Simulation summary

Calculations on the gas-phase dissociative ionization e⁻ + GeH3(tBu) → GeH2(tBu) + H⁺ + 2 e⁻ with ωB97M-V//ωB97X-D3(BJ) (remark: not checked against measurements) yield a minimum energy thermochemically required for the reaction at 0 K of 17.02 eV. Calculations on CH3Br(ads) → CH3(ads) + Br(ads) on Si-terminated tetragonal MoSi2(112) with RPBE//rev-vdW-DF2 (remark: not checked against measurements) yield a Δ_rE for separately adsorbed species of -2.28 eV. Calculations on an isolated [100] nanowire with a diameter of 0.59 nm, made of cubic cobalt metal (Co) [Fm-3m, cubic] (9 atoms in one repeat length) with PBEsol yield a N_broken/N_bulk for bonds no longer than 2.94 Å in the ideal cut of 41 % and a fraction of undercoordinated atoms in the ideal bulk-cut structure of 89 %. With r²SCAN-D4//ωB97X-D3(BJ), we obtain for gaseous SeO2Br2 (name: dibromodioxoselenium) (remark: not checked against measurements) an ionisation energy (vertical) of 10.98 eV, a vertical electron affinity EA_v of 2.52 eV, an EA_adiab of 3.94 eV and a VDE of the anion of 4.52 eV. Calculations on the Ruddlesden-Popper phase Ca2TiO4 (stress-free, space group Pbca) with r²SCAN+rVV10 (remark: not checked against measurements) yield an effective coordination number of Ti of 6, a largest titanium shift from the ideal position of 0.00 Å and a largest oxygen shift from the ideal position of 0.37 Å. With ωB97X-D3(BJ), we obtain for gaseous Ir(EtCp)2⁻ (singlet, anion of: bis(ethylcyclopentadienyl)iridium) a Hirshfeld charge q(Ir) of 0.10 e, a least positive Hirshfeld charge on one ethylcyclopentadienyl ligand of -0.67 e and a most positive Hirshfeld charge on one ethylcyclopentadienyl ligand of -0.44 e. Calculations on polar orthorhombic (Pca21) HfO2 with Bi on 6.25% of the cation sites and compensating vacancies on 1.56% of the O sites (fully relaxed at zero stress, one Hf30Bi2O63 special quasirandom structure, uniform switching path that exchanges the polar and spacer layers) with r²SCAN+rVV10 (remark: this method missed its lab check; real films switch at far lower fields) yield a forward intrinsic coercive field (maximum-slope estimate from the switching path) of 14.4 MV/cm and a backward intrinsic coercive field (maximum-slope estimate from the switching path) of 11.4 MV/cm. Calculations on a pair made of a magnesium atom occupying a zinc lattice site and a zinc-on-gallium antisite in monoclinic indium gallium zinc oxide (InGaZnO4) [P2/m, monoclinic] (Ga and Zn ordered in rows, charge 0, spin 1/2, about C1 symmetry, nucleus: In with 6 O at 2.16 to 2.21 Å, 4.61 Å from the atom with the most spin) with PBEsol on HSE06 geometries (remark: the isotropic part lacks core polarization) yield a ¹¹⁵In isotropic hyperfine constant of -7.25 MHz and an anisotropic ¹¹⁵In hyperfine interaction constant b (A∥ = a + 2b) of 0.38 MHz. With HSE06, we obtain for interstitial potassium in B-ditantalum pentoxide (remark: this charge state isn't settled) a d_min(K–O), q = -1 of 2.24 Å. Calculations on a Ga atom (with a share of the trapped electrons; neighbours O at 1.86, 1.90 and 1.98 Å; nearest metal In at 2.62 Å; 3.84 Å from the defect) at interstitial H (charge -1; as a hydroxyl; nearest metals Zn at 2.4 Å, Zn at 2.5 Å, In at 2.6 Å, In at 2.6 Å and In at 2.7 Å) in amorphous oxide with a metal composition of In:Ga:Zn = 2:1:3 with r2SCAN (remark: a learned potential made the glass; metals trap two of the electrons, and in HSE06 such forms are almost never as stable as charge +1; includes a lasting rearrangement of the glass) yield a n_s(defect) − n_s(no defect) within the same atom's sphere of 0.12. Calculations on a coherently strained Ni film on bare TiN(100) with rev-vdW-DF2 (remark: the same calculation in r2SCAN+rVV10 missed its lab check on wetting) yield a wetting energy per atom for monolayer 1 (relative to unstrained bulk metal, negative if wetting is favorable) of 1.05 eV, a ΔE per atom for adding monolayer 2 from unstrained bulk metal of -0.02 eV, a ΔE per atom for adding monolayer 3 from unstrained bulk metal of 0.00 eV and an energy per unit area to cover the bare substrate with one monolayer taken from the bulk metal of 1.89 J/m2. Calculations on a single gas-phase pair of neutral Tl and Pb atoms (zero of energy at infinitely separated atoms, lowest electronic state obtained) with scalar-relativistic r²SCAN (remark: not checked against measurements) yield an interaction potential at an internuclear distance of 0.45 Å of 8527.9 eV, an interaction potential at an internuclear distance of 0.5 Å of 5977.5 eV, an interaction potential at an internuclear distance of 0.6 Å of 3201.1 eV, an interaction potential at an internuclear distance of 0.7 Å of 1840.8 eV, an interaction potential at an internuclear distance of 0.8 Å of 1099.6 eV and an interaction potential at an internuclear distance of 0.9 Å of 678.5 eV.